Computed values

Experiment gives Ca2LaNbO6 (P21/c) a static permittivity of 20.6 (ceramic, at 9.4 GHz). When rhombohedral Ca2LaNbO6 in #146 is calculated with DFT (r2SCAN), the low-frequency dielectric constant is 21.
When triclinic Ba4Se3Si2Te5 in #1 is calculated with r2SCAN and r2SCAN+rVV10 (remark: signs depend on the cell's orientation), the EO coefficient r53 is -0.78 pm/V, the EO coefficient r22 is -0.66 pm/V, the EO coefficient r31 is -0.57 pm/V, the EO coefficient r43 is -0.46 pm/V, the EO coefficient r21 is 0.45 pm/V and the EO coefficient r61 is -0.44 pm/V.
When cubic AlNb6Te in #200 is calculated with DFT (r2SCAN), the vibrational Helmholtz energy A_vib at 50 K is 31 meV/atom, the vibrational Helmholtz energy A_vib at 100 K is 28 meV/atom, the vibrational Helmholtz energy A_vib at 200 K is 11 meV/atom, the vibrational Helmholtz energy A_vib at 298 K is -18 meV/atom, the vibrational Helmholtz energy A_vib at 600 K is -148 meV/atom and the vibrational Helmholtz energy A_vib at 1000 K is -380 meV/atom.
When monoclinic ZrSe3 (zirconium triselenide) in #11 is calculated with r2SCAN+SOC (remark: The undoped crystal's own electrons and holes change the coefficient by 10 μV/K or more up to 10¹⁸ per cm³ at 600 K and up to 10¹⁹ at 900 K, and the second set's often at heavier doping and lower temperature too. Those values, of which some even have their sign reversed, hang on the gap, and on giving electrons and holes the same relaxation time. r2SCAN usually makes a gap too narrow. HSE06 gives these bands a gap of 0.93 eV), the intrinsic thermopower along the third most conductive direction at 300 K is 42 uV/K, the intrinsic thermopower along the third most conductive direction at 600 K is 111 uV/K and the intrinsic thermopower along the third most conductive direction at 900 K is 124 uV/K.
We ran DFT (r2SCAN) on Cu2ZnSiTe3S in Cm (at 300 K) and found that its median MFP of heat-carrying phonons is 110 nm, its median v_g of heat-carrying phonons is 2.2 km/s and its thermal-conductivity-weighted median phonon lifetime is 45 ps.
When cubic GeTa in #198 is calculated with PBEsol+SOC, the unscreened plasma frequency is 4.0 eV, the Fermi velocity v_F (rms) is 0.55 ×10⁶ m/s, the Fermi-level density of states g(E_F) summed over spin is 0.34 per eV per atom, the electron–phonon coupling constant λ is 0.32, the transport EPC parameter is 0.32 and the energy below which phonons contribute 50% of the transport coupling constant λ_tr is 16 meV.
We ran HSE06+SOC on n-type carriers in rhombohedral O12P3RbSn2 in #148 and found that its 300 K Seebeck coefficient when doped to 1e+18 carriers per cubic centimeter is -407 uV/K, its 300 K Seebeck coefficient when doped to 1e+19 carriers per cubic centimeter is -216 uV/K and its 300 K Seebeck coefficient when doped to 1e+20 carriers per cubic centimeter is -70 uV/K.
When Ba2NdBiO6 in C2/m is calculated with DFT (r2SCAN), the ion-clamped dielectric constant is 4.47, the ionic contribution to the dielectric constant is 19.0, the n is 2.11, the n_max − n_min is 0.024, the sub-bandgap reflectance is 0.128 and the high-frequency polarizability α_∞ is 21.4 Å³ per formula unit.
We ran DFT (r2SCAN) on YSi3N5 in P212121 (remark: signs depend on the cell's orientation) and found that its EO coefficient r63 is -0.31 pm/V, its EO coefficient r52 is 0.15 pm/V and its EO coefficient r41 is 0.08 pm/V.
We ran r2SCAN+rVV10 on monoclinic C6H10EuN3O11P2 in #15 and found that its √⟨u_a²⟩ of N at 298 K is 0.124 Å, its b-axis RMS displacement of N at 298 K is 0.130 Å, its rms thermal displacement of N atoms parallel to c at 298 K is 0.135 Å, its √⟨u_a²⟩ of H at 298 K is 0.199 Å, its b-axis RMS displacement of H at 298 K is 0.240 Å and its rms thermal displacement of H atoms parallel to c at 298 K is 0.183 Å.
When cubic Fe4P12Yb in #204 is calculated with DFT (r2SCAN), the density of states at the Fermi level with spin-orbit coupling is 0.37 per eV per atom.
We ran DFT (r2SCAN) on monoclinic FO4PZr in #15 and found that its electron Fröhlich coupling constant is 4.75, its electron polaron binding energy E_p is 395 meV and its average energy of the polar longitudinal-optic modes is 77 meV.
We ran r2SCAN+U on triclinic B6Ba7CrO18 in #2 and found that its √⟨u_a²⟩ of Ba at 298 K is 0.100 Å, its b-axis RMS displacement of Ba at 298 K is 0.101 Å, its rms thermal displacement of Ba atoms parallel to c at 298 K is 0.101 Å, its √⟨u_a²⟩ of Cr at 298 K is 0.078 Å, its b-axis RMS displacement of Cr at 298 K is 0.076 Å and its rms thermal displacement of Cr atoms parallel to c at 298 K is 0.076 Å.
When Sr2CaO3 in P-3m1 is calculated with DFT (r2SCAN), the low-frequency dielectric constant is 16.
When rhombohedral HfRh2Sb2Zr in #160 is calculated with DFT (r2SCAN) (remark: signs depend on the cell's orientation), the piezoelectric constant d15 is 2.2 pC/N, the piezoelectric constant d22 is 1.5 pC/N, the piezoelectric constant d31 is 1.1 pC/N and the piezoelectric constant d33 is -2.2 pC/N.
We ran DFT (r2SCAN) on Mg2B25 in P-4n2 and found that its formation enthalpy is -0.1 eV per atom.
When PdPt4S8 in R-3m (at 600 K) is calculated with DFT (r2SCAN), the upper cut-off frequency enclosing 50% of the integrated spectral thermal conductivity κ(ω) is 49 1/cm and the upper cut-off frequency enclosing 90% of the integrated spectral thermal conductivity κ(ω) is 191 1/cm.
When rhombohedral B2GeO6Sr in #148 is calculated with DFT (r2SCAN), the calculated band-gap energy is 5.3 eV.
We ran DFT (r2SCAN) on the Cr 2p core level of Cr3C2 in Pnma (reference: chromium, in space group 229) and found that its Fermi-referenced E_B is 573.97 eV, its core-level shift (CLS) is -0.29 eV, its initial-state CLS is -0.11 eV and its relaxation contribution to the binding energy shift is -0.18 eV.
We ran DFT (r2SCAN) on monoclinic As2O8SrZr in #12 and found that its volume is 15 Å³/atom.
When orthorhombic CrMnO8Sb2 in #65 is calculated with r2SCAN+U, the first moment of the normalized manganese partial phonon density of states is 287 1/cm, the first moment of the normalized chromium partial phonon density of states is 302 1/cm, the first moment of the normalized antimony partial phonon density of states is 241 1/cm and the first moment of the normalized oxygen partial phonon density of states is 477 1/cm.
When valence-band holes in antimonselite (antimony selenide) is calculated with HSE06+SOC, the 900 K Seebeck coefficient when doped to 1e+18 carriers per cubic centimeter is 691 uV/K, the 900 K Seebeck coefficient when doped to 1e+19 carriers per cubic centimeter is 510 uV/K, the 900 K Seebeck coefficient when doped to 1e+20 carriers per cubic centimeter is 314 uV/K and the 900 K Seebeck coefficient when doped to 1e+21 carriers per cubic centimeter is 141 uV/K.
When hexagonal Bi4O13Si3Sr in #173 is calculated with DFT (r2SCAN), the highest infrared-active longitudinal optical mode frequency is 1006 1/cm.
When monoclinic Dy2O5V in #14 is calculated with r2SCAN+U and HSE06, the highest infrared-active longitudinal optical mode frequency is 862 1/cm.